Simulation summary

B3LYP-D4/C-PCM with 12 explicit outer waters gives [Zn(C2H4NO2)(OH)(H2O)3]⁰(aq) (octahedral, singlet, ligand bound by 1 amine N and 1 carboxyl O; ligand, in any protonation state: glycinate) a mean bond length from Zn to the ligand's carboxyl O of 2.140 Å, a mean bond length from Zn to the ligand's amine N of 2.144 Å, a mean bond length from Zn to hydroxide of 2.009 Å, a mean bond length from Zn to water of 2.225 Å, a number of hydrogen bonds donated to the outer waters of 8 and a number of hydrogen bonds accepted from the outer waters of 7.
r2SCAN gives an ordered alloy with C on 1 of 32 Si sites in Si (silicon) (space group Fd-3m) (neutral Si31C supercell, space group I-43m, uniaxial tension along [111], all other stress components relaxed) a transverse strain (perpendicular to the load and to [1-10], at 12.8% tensile strain) of -1.4 %.
r2SCAN+rVV10 gives zinc-blende-type GaN alloyed with Mg and Zr at cation fractions of 16.7% and 16.7%, respectively (fully relaxed Ga32Mg8Zr8N48 supercell, one special quasi-random structure) an effective coordination number of Ga of 4.0, a mean bond length of Ga of 1.958 Å, an effective coordination number of Zr of 4.0, a mean bond length of Zr of 2.061 Å, an effective coordination number of Mg of 4.0 and a mean bond length of Mg of 2.065 Å.
rev-vdW-DF2 predicts that SiH4 on Ir(111) bearing a (2×2) quarter layer of O at fcc sites (coverage 0.98 per nm², reacted: split into SiH2 (on Ir and O) and 2 × H (on Ir), 2 Si-H bonds opened) (remark: not checked against measurements; other products may be lower) has a reactive adsorption energy from the gas (negative if exothermic) of -2.26 eV.